DFT results

Within r²SCAN, Y₅Ir₂O₁₂ (C2/m, #12) is found to have a depth of absorption at 30.4 nm by TDDFT of 10.9 nm, a depth of absorption at 58.4 nm by TDDFT of 9.0 nm, a reflectance at 30.4 nm by TDDFT of 3.52 % and a reflectance at 58.4 nm by TDDFT of 6.3 %.